Relaxed structures from a DFT study of these cases:
- methoxo(methyl)bis(methylcyclopentadienyl)hafnium adsorbed on Ru(0001), with a full layer of H in fcc hollows
- the reaction Hf(MeCp)2Me(OMe) → Hf(MeCp)2(OMe)* + Me* (Hf(MeCp)2Me(OMe) = methoxo(methyl)bis(methylcyclopentadienyl)hafnium) on Ru(0001), with a full layer of H in fcc hollows
- the reaction Hf(MeCp)2Me(OMe) → C14H19HfO* + H* (by C-H scission; Hf(MeCp)2Me(OMe) = methoxo(methyl)bis(methylcyclopentadienyl)hafnium) on Ru(0001), with a full layer of H in fcc hollows

They can include metastable forms and reference structures, such as a clean host or a free molecule. Learned potentials proposed many of the starting structures, and made any amorphous part.

A slab (C14H36HfORu64), relaxed in r2SCAN+rVV10 with the first 32 atoms held:
116
Lattice="10.788 0 0 -5.394 9.3427 0 0 0 30" pbc="T T F"
Ru 0 1.557 6
Ru 2.697 1.557 6
Ru 5.394 1.557 6
Ru 8.091 1.557 6
Ru -1.348 3.893 6
Ru 1.348 3.893 6
Ru 4.045 3.893 6
Ru 6.743 3.893 6
Ru -2.697 6.228 6
Ru 0 6.228 6
Ru 2.697 6.228 6
Ru 5.394 6.228 6
Ru -4.045 8.564 6
Ru -1.348 8.564 6
Ru 1.348 8.564 6
Ru 4.045 8.564 6
Ru 1.348 0.779 8.126
Ru 4.045 0.779 8.126
Ru 6.743 0.779 8.126
Ru 9.44 0.779 8.126
Ru 0 3.114 8.126
Ru 2.697 3.114 8.126
Ru 5.394 3.114 8.126
Ru 8.091 3.114 8.126
Ru -1.348 5.45 8.126
Ru 1.348 5.45 8.126
Ru 4.045 5.45 8.126
Ru 6.743 5.45 8.126
Ru -2.697 7.786 8.126
Ru 0 7.786 8.126
Ru 2.697 7.786 8.126
Ru 5.394 7.786 8.126
Ru -0.001 1.558 10.236
Ru 2.693 1.559 10.238
Ru 5.391 1.56 10.231
Ru 8.088 1.56 10.233
Ru -1.352 3.894 10.234
Ru 1.346 3.895 10.234
Ru 4.043 3.894 10.234
Ru 6.739 3.895 10.237
Ru -2.701 6.231 10.234
Ru -0.003 6.23 10.235
Ru 2.695 6.23 10.235
Ru 5.392 6.23 10.233
Ru -4.049 8.567 10.237
Ru -1.352 8.567 10.235
Ru 1.345 8.566 10.234
Ru 4.042 8.566 10.236
Ru 1.346 0.779 12.346
Ru 4.045 0.779 12.343
Ru 6.739 0.782 12.341
Ru 9.439 0.78 12.344
Ru -0.002 3.116 12.343
Ru 2.697 3.116 12.344
Ru 5.391 3.114 12.345
Ru 8.091 3.114 12.343
Ru -1.351 5.451 12.345
Ru 1.347 5.451 12.344
Ru 4.044 5.451 12.345
Ru 6.742 5.452 12.345
Ru -2.697 7.787 12.344
Ru -0.003 7.787 12.343
Ru 2.696 7.786 12.34
Ru 5.39 7.786 12.344
H 8.09 0.02 13.355
H -1.342 2.333 13.377
H 4.037 2.332 13.383
H 6.736 2.334 13.376
H 1.347 2.368 13.368
H -2.698 4.673 13.378
H -0.003 4.673 13.378
H 2.696 4.676 13.382
H 5.394 4.671 13.381
H -4.049 7.012 13.379
H -1.348 7.01 13.382
H 1.333 7.002 13.371
H 4.051 7.005 13.377
H -2.668 9.333 13.367
H 0 9.341 13.378
H 5.36 9.323 13.369
H 1.237 0.941 15.127
H 2.599 7.862 15.259
H -0.04 3.048 15.532
H -4.003 8.563 15.502
H 8.001 2.353 15.564
H 1.638 9.298 15.641
C 1.382 0.223 15.944
H 5.126 6.745 15.856
C 2.429 8.637 16.019
O 8.991 0.005 16.265
H 7.741 3.912 16.346
H 2.381 0.405 16.355
C 7.995 2.863 16.529
C -0.207 2.879 16.587
H 3.766 6.132 16.796
C 4.833 6.355 16.836
H 2.056 8.141 16.924
H 5.367 5.413 16.981
H 7.2 2.426 17.137
C -1.468 2.751 17.204
Hf 10.48 0.471 17.418
H 1.867 2.792 17.405
C 0.802 2.744 17.579
H -3.446 7.589 17.743
C 5.144 7.323 17.932
C -4.365 7.841 18.25
C -1.236 2.479 18.577
C 0.167 2.515 18.812
H 3.158 7.742 18.84
C 4.224 7.919 18.829
H 8.784 2.333 19.324
C -4.494 8.745 19.329
C 4.926 8.796 19.688
H 0.654 2.364 19.763
H -3.691 9.297 19.793
H 9.89 0.045 20.481

A slab (C14H36HfORu64), relaxed in r2SCAN+rVV10 with the first 32 atoms held:
116
Lattice="10.788 0 0 -5.394 9.3427 0 0 0 30" pbc="T T F"
Ru 0 1.557 6
Ru 2.697 1.557 6
Ru 5.394 1.557 6
Ru 8.091 1.557 6
Ru -1.348 3.893 6
Ru 1.348 3.893 6
Ru 4.045 3.893 6
Ru 6.743 3.893 6
Ru -2.697 6.228 6
Ru 0 6.228 6
Ru 2.697 6.228 6
Ru 5.394 6.228 6
Ru -4.045 8.564 6
Ru -1.348 8.564 6
Ru 1.348 8.564 6
Ru 4.045 8.564 6
Ru 1.348 0.779 8.126
Ru 4.045 0.779 8.126
Ru 6.743 0.779 8.126
Ru 9.44 0.779 8.126
Ru 0 3.114 8.126
Ru 2.697 3.114 8.126
Ru 5.394 3.114 8.126
Ru 8.091 3.114 8.126
Ru -1.348 5.45 8.126
Ru 1.348 5.45 8.126
Ru 4.045 5.45 8.126
Ru 6.743 5.45 8.126
Ru -2.697 7.786 8.126
Ru 0 7.786 8.126
Ru 2.697 7.786 8.126
Ru 5.394 7.786 8.126
Ru -0.004 1.56 10.236
Ru 2.694 1.558 10.233
Ru 5.391 1.559 10.235
Ru 8.088 1.559 10.234
Ru -1.352 3.895 10.234
Ru 1.344 3.895 10.236
Ru 4.042 3.895 10.234
Ru 6.739 3.895 10.235
Ru -2.7 6.231 10.237
Ru -0.003 6.231 10.233
Ru 2.694 6.23 10.236
Ru 5.391 6.23 10.236
Ru -4.049 8.566 10.235
Ru -1.352 8.565 10.235
Ru 1.345 8.566 10.235
Ru 4.042 8.566 10.236
Ru 1.346 0.779 12.342
Ru 4.042 0.78 12.343
Ru 6.742 0.781 12.339
Ru 9.436 0.78 12.346
Ru -0.004 3.117 12.344
Ru 2.696 3.117 12.337
Ru 5.39 3.117 12.343
Ru 8.09 3.115 12.343
Ru -1.348 5.451 12.344
Ru 1.345 5.452 12.345
Ru 4.045 5.45 12.346
Ru 6.738 5.452 12.344
Ru -2.7 7.787 12.345
Ru -0.001 7.784 12.343
Ru 2.694 7.786 12.344
Ru 5.392 7.786 12.345
H 2.696 0.006 13.383
H 5.387 0 13.362
H 10.785 0.003 13.38
H 1.332 2.333 13.363
H 4.055 2.33 13.37
H 6.735 2.342 13.367
H 9.439 2.335 13.382
H -2.689 4.677 13.363
H -0.002 4.672 13.383
H 2.691 4.674 13.373
H 5.388 4.668 13.381
H -4.047 7.012 13.381
H -1.353 7.008 13.38
H 1.347 7.009 13.384
H 4.043 7.009 13.38
H 2.701 9.342 13.376
H 2.689 2.644 15.161
H 6.726 0.893 15.276
H 7.579 3.314 15.497
H 6.886 4.945 15.49
H -1.055 9.039 15.601
H 3.904 5.174 15.735
C 6.99 4.031 16.091
C 6.303 0.559 16.214
C 2.658 2.671 16.241
H 2.259 5.67 16.156
O 5.74 3.522 16.419
C -0.358 9.294 16.387
C 3.168 5.198 16.542
H 2.143 0.568 16.767
H 8.778 1.523 16.792
C 2.88 3.821 17.042
H 7.567 4.276 16.991
C 2.365 1.575 17.089
H 3.562 5.831 17.338
C 6.918 0.709 17.474
Hf 4.791 2.173 17.452
C 8.282 1.263 17.729
C -0.522 9.043 17.774
H 8.906 0.528 18.243
H -1.379 8.581 18.24
C 6.018 0.183 18.44
C 2.451 2.028 18.42
H 8.261 2.158 18.354
C 2.772 3.41 18.387
H 2.909 4.044 19.249
H 2.313 1.431 19.31
C 5.518 2.954 19.438
H 6.19 0.155 19.505
H 5.351 4.036 19.479
H 6.589 2.787 19.586
H 5.006 2.52 20.304

A slab (C14H36HfORu64), relaxed in r2SCAN+rVV10 with the first 32 atoms held:
116
Lattice="10.788 0 0 -5.394 9.3427 0 0 0 30" pbc="T T F"
Ru 0 1.557 6
Ru 2.697 1.557 6
Ru 5.394 1.557 6
Ru 8.091 1.557 6
Ru -1.348 3.893 6
Ru 1.348 3.893 6
Ru 4.045 3.893 6
Ru 6.743 3.893 6
Ru -2.697 6.228 6
Ru 0 6.228 6
Ru 2.697 6.228 6
Ru 5.394 6.228 6
Ru -4.045 8.564 6
Ru -1.348 8.564 6
Ru 1.348 8.564 6
Ru 4.045 8.564 6
Ru 1.348 0.779 8.126
Ru 4.045 0.779 8.126
Ru 6.743 0.779 8.126
Ru 9.44 0.779 8.126
Ru 0 3.114 8.126
Ru 2.697 3.114 8.126
Ru 5.394 3.114 8.126
Ru 8.091 3.114 8.126
Ru -1.348 5.45 8.126
Ru 1.348 5.45 8.126
Ru 4.045 5.45 8.126
Ru 6.743 5.45 8.126
Ru -2.697 7.786 8.126
Ru 0 7.786 8.126
Ru 2.697 7.786 8.126
Ru 5.394 7.786 8.126
Ru -0.003 1.559 10.237
Ru 2.693 1.559 10.238
Ru 5.39 1.56 10.234
Ru 8.088 1.56 10.232
Ru -1.351 3.895 10.231
Ru 1.345 3.896 10.236
Ru 4.043 3.895 10.233
Ru 6.739 3.895 10.237
Ru -2.701 6.23 10.233
Ru -0.003 6.23 10.236
Ru 2.694 6.23 10.236
Ru 5.391 6.23 10.233
Ru -4.049 8.567 10.236
Ru -1.351 8.567 10.236
Ru 1.345 8.566 10.235
Ru 4.042 8.566 10.235
Ru 1.347 0.778 12.344
Ru 4.043 0.781 12.346
Ru 6.741 0.778 12.341
Ru 9.436 0.78 12.343
Ru -0.005 3.118 12.342
Ru 2.697 3.116 12.345
Ru 5.388 3.116 12.342
Ru 8.093 3.116 12.343
Ru -1.351 5.449 12.344
Ru 1.346 5.452 12.346
Ru 4.044 5.451 12.345
Ru 6.741 5.452 12.344
Ru -2.699 7.788 12.342
Ru -0.001 7.789 12.343
Ru 2.694 7.787 12.346
Ru 5.391 7.787 12.343
H 5.392 0.006 13.374
H 8.089 0 13.382
H -1.348 2.333 13.382
H 4.03 2.334 13.383
H 6.752 2.342 13.356
H 1.349 2.366 13.357
H -0.002 4.676 13.383
H 2.694 4.673 13.38
H 5.392 4.676 13.38
H 8.088 4.673 13.381
H -1.353 7.003 13.372
H 1.349 7.006 13.381
H 4.044 7.009 13.382
H 6.736 7.013 13.376
H -2.672 9.327 13.368
H 5.36 9.328 13.366
H 1.387 0.435 15.127
H 5.524 2.59 15.398
H -2.884 7.549 15.449
H 6.363 1.037 15.532
H -0.104 8.038 15.517
H 1.339 2.137 15.602
C 1.276 1.112 15.982
C 5.663 1.712 16.043
H 3.199 3.745 15.967
O 4.45 1.077 16.281
H 0.052 6.442 16.251
H 0.261 0.971 16.37
C -0.134 7.499 16.467
C -2.715 7.661 16.511
H 6.136 2.049 16.975
C 3.407 4.137 16.968
H 4.466 4.396 17.007
H 2.83 5.058 17.079
C -1.454 7.677 17.139
H 0.684 7.866 17.089
H 6.002 7.85 17.316
Hf 2.943 0.678 17.435
C -3.723 7.823 17.5
H 0.84 3.033 17.888
C 3.054 3.152 18.037
C 1.751 2.703 18.363
C -1.68 7.91 18.52
C -3.084 7.96 18.744
C 3.953 2.465 18.889
H 5.028 2.575 18.883
H -0.911 7.972 19.278
C 1.844 1.751 19.404
C 3.214 1.601 19.73
H -3.567 8.103 19.698
H 1.016 1.237 19.869
H 3.62 0.954 20.493

A slab (C14H36HfORu64), relaxed in r2SCAN+rVV10 with the first 32 atoms held:
116
Lattice="10.788 0 0 -5.394 9.3427 0 0 0 30" pbc="T T F"
Ru 0 1.557 6
Ru 2.697 1.557 6
Ru 5.394 1.557 6
Ru 8.091 1.557 6
Ru -1.348 3.893 6
Ru 1.348 3.893 6
Ru 4.045 3.893 6
Ru 6.743 3.893 6
Ru -2.697 6.228 6
Ru 0 6.228 6
Ru 2.697 6.228 6
Ru 5.394 6.228 6
Ru -4.045 8.564 6
Ru -1.348 8.564 6
Ru 1.348 8.564 6
Ru 4.045 8.564 6
Ru 1.348 0.779 8.126
Ru 4.045 0.779 8.126
Ru 6.743 0.779 8.126
Ru 9.44 0.779 8.126
Ru 0 3.114 8.126
Ru 2.697 3.114 8.126
Ru 5.394 3.114 8.126
Ru 8.091 3.114 8.126
Ru -1.348 5.45 8.126
Ru 1.348 5.45 8.126
Ru 4.045 5.45 8.126
Ru 6.743 5.45 8.126
Ru -2.697 7.786 8.126
Ru 0 7.786 8.126
Ru 2.697 7.786 8.126
Ru 5.394 7.786 8.126
Ru -0.004 1.56 10.227
Ru 2.693 1.558 10.239
Ru 5.39 1.559 10.242
Ru 8.089 1.558 10.239
Ru -1.353 3.895 10.235
Ru 1.346 3.896 10.236
Ru 4.042 3.895 10.241
Ru 6.739 3.895 10.242
Ru -2.7 6.229 10.236
Ru -0.004 6.232 10.237
Ru 2.694 6.23 10.233
Ru 5.391 6.232 10.238
Ru -4.047 8.564 10.229
Ru -1.35 8.567 10.239
Ru 1.343 8.566 10.237
Ru 4.04 8.565 10.23
Ru 1.33 0.772 12.308
Ru 6.738 0.783 12.348
Ru 9.453 0.773 12.31
Ru -0.003 3.094 12.345
Ru 2.697 3.112 12.345
Ru 8.086 3.114 12.348
Ru -1.354 5.454 12.339
Ru 1.347 5.456 12.343
Ru 4.048 5.453 12.346
Ru 6.735 5.451 12.349
Ru -2.716 7.794 12.348
Ru 2.708 7.795 12.349
Ru 5.391 7.804 12.309
Ru 4.043 0.785 12.352
Ru 5.389 3.117 12.351
Ru -0.002 7.786 12.351
H 0.013 4.661 13.344
H 5.389 0 13.392
H -1.336 2.328 13.386
H 1.329 2.325 13.383
H 4.035 2.338 13.398
H 6.743 2.337 13.386
H 2.691 4.682 13.365
H 5.387 4.68 13.395
H 8.083 4.671 13.378
H -4.052 7.03 13.382
H -1.356 7.01 13.38
H 1.349 7.007 13.385
H 4.044 7.03 13.381
H -2.719 9.336 13.379
H 2.712 9.336 13.379
H -4.659 9.027 14.897
H -0.147 1.155 15.237
H -1.404 4.606 15.232
H 4.368 8.973 15.219
C 10.71 0.082 15.506
H 2.767 1.309 15.548
H 2.276 4.112 15.452
H 7.82 1.653 15.652
H 0.105 5.392 15.704
C -0.679 4.711 16.043
H 3.854 4.223 16.2
H 7.608 3.262 16.33
O -0.134 3.456 16.36
C 2.788 4.106 16.416
C 2.571 1.538 16.59
C 7.571 2.198 16.566
H -5.26 9.145 16.557
H 6.536 1.944 16.811
H -1.178 5.138 16.921
H 2.455 4.968 16.994
C 2.547 2.833 17.147
Hf 0.205 1.883 17.361
H -3.052 8.858 17.519
H 3.298 8.995 17.506
C 2.342 0.59 17.636
C 8.482 1.855 17.701
C 8.951 0.557 18.036
C 2.204 2.69 18.521
C 9.051 2.745 18.645
H -1.878 3.816 18.651
C 2.135 1.298 18.829
C 9.8 0.644 19.163
H 2.108 3.503 19.228
C -0.915 2.01 19.537
H 4.907 9.162 19.648
H 1.928 0.872 19.798
H -0.357 2.414 20.368

A slab (C14H36HfORu64), relaxed in r2SCAN+rVV10 with the first 32 atoms held:
116
Lattice="10.788 0 0 -5.394 9.3427 0 0 0 30" pbc="T T F"
Ru 0 1.557 6
Ru 2.697 1.557 6
Ru 5.394 1.557 6
Ru 8.091 1.557 6
Ru -1.348 3.893 6
Ru 1.348 3.893 6
Ru 4.045 3.893 6
Ru 6.743 3.893 6
Ru -2.697 6.228 6
Ru 0 6.228 6
Ru 2.697 6.228 6
Ru 5.394 6.228 6
Ru -4.045 8.564 6
Ru -1.348 8.564 6
Ru 1.348 8.564 6
Ru 4.045 8.564 6
Ru 1.348 0.779 8.126
Ru 4.045 0.779 8.126
Ru 6.743 0.779 8.126
Ru 9.44 0.779 8.126
Ru 0 3.114 8.126
Ru 2.697 3.114 8.126
Ru 5.394 3.114 8.126
Ru 8.091 3.114 8.126
Ru -1.348 5.45 8.126
Ru 1.348 5.45 8.126
Ru 4.045 5.45 8.126
Ru 6.743 5.45 8.126
Ru -2.697 7.786 8.126
Ru 0 7.786 8.126
Ru 2.697 7.786 8.126
Ru 5.394 7.786 8.126
Ru 0.004 1.556 10.248
Ru 2.687 1.556 10.249
Ru 5.389 1.56 10.227
Ru 8.089 1.56 10.227
Ru -1.35 3.893 10.229
Ru 1.346 3.892 10.236
Ru 4.042 3.892 10.23
Ru 6.74 3.895 10.238
Ru -2.701 6.231 10.228
Ru -0.003 6.23 10.233
Ru 2.693 6.23 10.233
Ru 5.393 6.232 10.228
Ru -4.049 8.574 10.247
Ru -1.355 8.568 10.234
Ru 1.346 8.566 10.232
Ru 4.045 8.566 10.234
Ru 4.069 0.785 12.332
Ru 6.74 0.783 12.339
Ru 9.412 0.784 12.33
Ru -0.015 3.136 12.335
Ru 2.706 3.136 12.335
Ru 5.391 3.115 12.339
Ru 8.09 3.115 12.337
Ru -1.353 5.449 12.339
Ru 4.045 5.449 12.339
Ru 1.346 5.456 12.342
Ru 6.74 5.453 12.339
Ru -2.691 7.762 12.331
Ru 0.002 7.786 12.339
Ru 2.689 7.785 12.341
Ru 5.381 7.764 12.333
Ru 1.346 0.783 12.522
H 1.347 2.481 13.32
H -2.571 9.275 13.297
H 5.255 9.274 13.302
H 5.399 0.007 13.381
H 8.079 0.005 13.38
H -1.329 2.325 13.379
H 4.024 2.326 13.386
H 6.74 2.342 13.379
H -0.01 4.678 13.383
H 2.702 4.68 13.382
H 5.397 4.668 13.378
H 8.083 4.669 13.379
H -4.049 7.034 13.395
H -1.349 6.996 13.374
H 1.346 7.011 13.384
H 4.039 7 13.379
C 1.343 0.775 14.816
H -4.091 9.024 14.879
H 0.435 1.324 15.039
H 2.285 1.26 15.059
H -1.681 8.448 15.252
H 4.231 8.541 15.362
H 8.274 1.599 15.686
H 4.588 1.606 15.773
H -1.056 2.514 15.999
C -1.902 8.474 16.31
C 4.43 8.737 16.408
C 8.989 1.861 16.467
H -3.004 6.568 16.614
C 4.643 1.394 16.843
H 1.014 3.863 16.913
C -2.598 7.478 17.032
C 9.583 0.628 17.073
H 5.7 1.257 17.089
H 5.213 6.784 17.125
Hf 1.329 0.193 17.15
C 3.865 0.17 17.198
H 8.474 2.453 17.225
C 4.95 7.81 17.338
H 4.276 2.266 17.387
O 1.564 2.035 17.66
C 1.054 3.318 17.863
H 0.041 3.287 18.282
C 9.966 0.447 18.423
C -2.664 7.895 18.382
C -2.008 9.15 18.482
H 1.697 3.876 18.552
C 5.052 8.467 18.592
H 9.918 1.203 19.193
H -3.112 7.348 19.196
H 3.49 0.4 19.38
H 5.376 8.027 19.522

A slab (C14H36HfORu64), relaxed in r2SCAN+rVV10 with the first 32 atoms held:
116
Lattice="10.788 0 0 -5.394 9.3427 0 0 0 30" pbc="T T F"
Ru 0 1.557 6
Ru 2.697 1.557 6
Ru 5.394 1.557 6
Ru 8.091 1.557 6
Ru -1.348 3.893 6
Ru 1.349 3.893 6
Ru 4.046 3.893 6
Ru 6.743 3.893 6
Ru -2.697 6.229 6
Ru 0 6.229 6
Ru 2.697 6.229 6
Ru 5.394 6.229 6
Ru -4.045 8.564 6
Ru -1.348 8.564 6
Ru 1.349 8.564 6
Ru 4.046 8.564 6
Ru 1.349 0.779 8.126
Ru 4.045 0.779 8.126
Ru 6.743 0.779 8.126
Ru 9.44 0.779 8.126
Ru 0 3.114 8.126
Ru 2.697 3.114 8.126
Ru 5.394 3.114 8.126
Ru 8.091 3.114 8.126
Ru -1.348 5.45 8.126
Ru 1.349 5.45 8.126
Ru 4.046 5.45 8.126
Ru 6.743 5.45 8.126
Ru -2.697 7.786 8.126
Ru 0 7.786 8.126
Ru 2.697 7.786 8.126
Ru 5.394 7.786 8.126
Ru 0.003 1.553 10.238
Ru 2.692 1.555 10.227
Ru 5.389 1.566 10.236
Ru 8.086 1.561 10.224
Ru -1.354 3.891 10.232
Ru 4.047 3.888 10.234
Ru -2.704 6.232 10.228
Ru -0.003 6.228 10.22
Ru 2.693 6.228 10.231
Ru 5.393 6.228 10.225
Ru -4.05 8.574 10.238
Ru 1.345 8.565 10.229
Ru 4.049 8.568 10.234
Ru 1.352 3.882 10.255
Ru 6.731 3.887 10.251
Ru -1.36 8.576 10.253
Ru 4.048 0.781 12.304
Ru 6.742 0.776 12.319
Ru 9.412 0.782 12.332
Ru -0.033 3.131 12.336
Ru 2.698 3.123 12.313
Ru 8.098 3.104 12.332
Ru -1.352 5.454 12.329
Ru 1.334 5.457 12.338
Ru 4.038 5.454 12.315
Ru 6.738 5.464 12.334
Ru -2.701 7.755 12.337
Ru -0.003 7.77 12.332
Ru 2.685 7.783 12.336
Ru 5.381 7.766 12.33
Ru 5.33 3.079 12.515
Ru 1.354 0.79 12.584
H 1.34 2.435 13.327
H 2.67 4.672 13.341
H 8.066 4.669 13.343
H -2.636 9.293 13.325
H 0.015 9.324 13.311
H 5.313 9.292 13.325
H 6.757 2.35 13.37
H 9.447 2.316 13.394
H -0.01 4.673 13.382
H 5.45 4.676 13.363
H -1.353 7.009 13.384
H 1.351 7.01 13.391
H 4.034 7.039 13.355
H 6.726 7.022 13.393
H 2.704 9.329 13.362
H 4.662 2.74 14.097
C 1.319 0.808 14.79
H 3.965 5.649 14.89
H 4.204 0.154 15.066
H 0.393 1.276 15.126
H 6.888 0.347 15.156
H 2.173 1.379 15.154
H -4.021 9.124 15.154
H -1.67 3.402 15.595
H -2.239 5.077 15.59
H 6.477 6.475 15.726
H 2.254 3.784 15.779
C 4.026 5.143 15.84
C 4.787 0.518 15.898
C 6.204 0.612 15.949
O 7.11 3.656 15.947
Hf 5.332 2.984 16.072
C -2.363 4.103 16.074
C 3.111 4.164 16.32
C 6.086 6.405 16.743
C 4.989 5.4 16.83
H 8.672 1.369 16.896
H 5.71 7.395 17.017
C 4.278 0.957 17.129
H -2.091 4.201 17.131
C 6.576 1.092 17.22
H 3.234 0.997 17.395
H 6.909 6.161 17.415
C 3.518 3.81 17.615
C 7.97 1.255 17.721
C 5.38 1.352 17.938
C 4.709 4.528 17.914
H 8.268 0.369 18.289
H 3.035 3.099 18.265
H 8.069 2.118 18.381
H 5.267 4.477 18.839
H 5.326 1.722 18.952

A slab (C14H36HfORu64), relaxed in r2SCAN+rVV10 with the first 32 atoms held:
116
Lattice="10.788 0 0 -5.394 9.3427 0 0 0 30" pbc="T T F"
Ru 0 1.557 6
Ru 2.697 1.557 6
Ru 5.394 1.557 6
Ru 8.091 1.557 6
Ru -1.348 3.893 6
Ru 1.348 3.893 6
Ru 4.045 3.893 6
Ru 6.743 3.893 6
Ru -2.697 6.228 6
Ru 0 6.228 6
Ru 2.697 6.228 6
Ru 5.394 6.228 6
Ru -4.045 8.564 6
Ru -1.348 8.564 6
Ru 1.348 8.564 6
Ru 4.045 8.564 6
Ru 1.348 0.779 8.126
Ru 4.045 0.779 8.126
Ru 6.743 0.779 8.126
Ru 9.44 0.779 8.126
Ru 0 3.114 8.126
Ru 2.697 3.114 8.126
Ru 5.394 3.114 8.126
Ru 8.091 3.114 8.126
Ru -1.348 5.45 8.126
Ru 1.348 5.45 8.126
Ru 4.045 5.45 8.126
Ru 6.743 5.45 8.126
Ru -2.697 7.786 8.126
Ru 0 7.786 8.126
Ru 2.697 7.786 8.126
Ru 5.394 7.786 8.126
Ru 0.003 1.553 10.239
Ru 2.692 1.556 10.228
Ru 5.389 1.566 10.236
Ru 8.086 1.561 10.225
Ru -1.354 3.891 10.232
Ru 4.047 3.888 10.234
Ru -2.704 6.232 10.228
Ru -0.003 6.228 10.22
Ru 2.693 6.229 10.231
Ru 5.393 6.228 10.225
Ru -4.05 8.574 10.238
Ru 1.345 8.566 10.229
Ru 4.049 8.568 10.234
Ru 1.352 3.883 10.255
Ru 6.731 3.888 10.251
Ru -1.36 8.576 10.253
Ru 4.048 0.781 12.305
Ru 6.742 0.776 12.319
Ru 9.412 0.782 12.332
Ru -0.033 3.131 12.336
Ru 2.698 3.123 12.313
Ru 8.097 3.104 12.333
Ru -1.352 5.454 12.329
Ru 1.334 5.457 12.338
Ru 4.038 5.454 12.315
Ru 6.738 5.464 12.334
Ru -2.701 7.755 12.337
Ru -0.003 7.771 12.332
Ru 2.685 7.783 12.336
Ru 5.381 7.767 12.33
Ru 5.329 3.08 12.514
Ru 1.354 0.79 12.585
H 1.34 2.435 13.328
H 2.67 4.672 13.339
H 8.065 4.669 13.342
H -2.635 9.293 13.325
H 0.016 9.324 13.312
H 5.313 9.293 13.325
H 9.447 2.317 13.395
H 6.757 2.351 13.37
H -0.01 4.673 13.382
H 5.45 4.676 13.363
H -1.354 7.009 13.384
H 1.352 7.01 13.391
H 4.034 7.04 13.354
H 6.727 7.022 13.393
H 2.704 9.329 13.363
H 4.659 2.74 14.095
C 1.32 0.807 14.791
H 3.956 5.657 14.889
H 4.218 0.152 15.068
H 0.396 1.278 15.128
H 6.9 0.369 15.161
H 2.176 1.374 15.154
H -4.023 9.123 15.155
H -1.686 3.441 15.589
H -2.266 5.112 15.595
H 6.445 6.5 15.75
H 2.243 3.782 15.756
C 4.009 5.148 15.838
C 4.797 0.522 15.901
C 6.213 0.628 15.953
O 7.094 3.679 15.951
Hf 5.322 2.993 16.073
C -2.38 4.134 16.075
C 3.093 4.162 16.305
C 4.961 5.404 16.838
C 6.053 6.415 16.765
H 8.673 1.409 16.903
C 4.283 0.956 17.131
H -2.105 4.229 17.131
H 5.672 7.4 17.051
C 6.579 1.112 17.224
H 3.238 0.986 17.396
H 6.877 6.168 17.435
C 3.489 3.805 17.603
C 7.971 1.287 17.727
C 5.38 1.362 17.941
C 4.675 4.526 17.916
H 3.003 3.09 18.245
H 8.276 0.403 18.295
H 8.061 2.15 18.388
H 5.223 4.476 18.847
H 5.322 1.731 18.954

A slab (C14H36HfORu64), relaxed in r2SCAN+rVV10 with the first 32 atoms held:
116
Lattice="10.788 0 0 -5.394 9.3427 0 0 0 30" pbc="T T F"
Ru 0 1.557 6
Ru 2.697 1.557 6
Ru 5.394 1.557 6
Ru 8.091 1.557 6
Ru -1.348 3.893 6
Ru 1.348 3.893 6
Ru 4.045 3.893 6
Ru 6.743 3.893 6
Ru -2.697 6.228 6
Ru 0 6.228 6
Ru 2.697 6.228 6
Ru 5.394 6.228 6
Ru -4.045 8.564 6
Ru -1.348 8.564 6
Ru 1.348 8.564 6
Ru 4.045 8.564 6
Ru 1.348 0.779 8.126
Ru 4.045 0.779 8.126
Ru 6.743 0.779 8.126
Ru 9.44 0.779 8.126
Ru 0 3.114 8.126
Ru 2.697 3.114 8.126
Ru 5.394 3.114 8.126
Ru 8.091 3.114 8.126
Ru -1.348 5.45 8.126
Ru 1.348 5.45 8.126
Ru 4.045 5.45 8.126
Ru 6.743 5.45 8.126
Ru -2.697 7.786 8.126
Ru 0 7.786 8.126
Ru 2.697 7.786 8.126
Ru 5.394 7.786 8.126
Ru 0.002 1.553 10.235
Ru 2.693 1.554 10.233
Ru 5.388 1.558 10.232
Ru 8.089 1.56 10.231
Ru -1.35 3.898 10.232
Ru 1.346 3.898 10.232
Ru 4.042 3.895 10.228
Ru 6.74 3.901 10.237
Ru -2.704 6.229 10.226
Ru -0.006 6.234 10.231
Ru 2.697 6.231 10.23
Ru 5.397 6.242 10.239
Ru -4.059 8.562 10.24
Ru -1.347 8.569 10.226
Ru 1.342 8.565 10.231
Ru 4.051 8.563 10.24
Ru 1.342 0.823 12.332
Ru 4.053 0.801 12.332
Ru 6.74 0.783 12.333
Ru 9.43 0.8 12.335
Ru -0.007 3.118 12.337
Ru 2.696 3.117 12.339
Ru 5.39 3.118 12.336
Ru 8.09 3.116 12.335
Ru -1.338 5.436 12.334
Ru 4.034 5.433 12.33
Ru 6.738 5.421 12.33
Ru 1.343 5.452 12.338
Ru 0.022 7.789 12.336
Ru 2.668 7.793 12.327
Ru -2.686 7.787 12.434
Ru 5.374 7.793 12.52
H 2.687 0.005 13.332
H 0 0.07 13.345
H -4.014 6.985 13.341
H -1.33 7.008 13.347
H 3.951 6.961 13.304
H 5.386 0.002 13.378
H 8.098 0.003 13.374
H 1.353 2.349 13.377
H 4.045 2.339 13.377
H 6.741 2.337 13.371
H 9.432 2.34 13.384
H -2.689 4.673 13.368
H -0.002 4.673 13.382
H 2.691 4.671 13.377
H 5.388 4.684 13.384
H 1.341 7.016 13.387
H -2.724 7.79 14.029
C 5.281 7.755 14.859
H 5.193 6.681 15.048
H 4.334 8.28 15.005
H 3.47 0.765 15.247
H 7.059 5.449 15.266
O -4.488 8.354 15.486
H 0.647 1.576 15.678
H -1.221 6.276 15.742
H 1.536 3.021 16.146
C 7.478 5.662 16.24
C 3.323 0.659 16.313
C 1.149 2.067 16.516
C -1.985 6.104 16.488
H 4.76 5.233 16.849
H -0.341 8.737 16.915
C 2.253 1.218 17.056
Hf -3.393 8.025 17.128
C -1.238 9.272 17.191
H 0.404 2.281 17.284
C 6.8 5.529 17.469
H 5.473 3.881 17.72
C 5.43 4.973 17.671
C -1.836 6.227 17.891
H 4.822 7.517 18.125
H 5.154 9.236 18.313
C 2.433 0.818 18.402
H -0.941 6.538 18.408
C 5.585 8.237 18.441
C 3.603 0.026 18.491
C -3.073 5.907 18.49
H 4.987 5.33 18.6
H 1.777 1.071 19.221
H -1.396 8.92 19.39
H -3.294 5.924 19.547
H 5.745 8.088 19.513
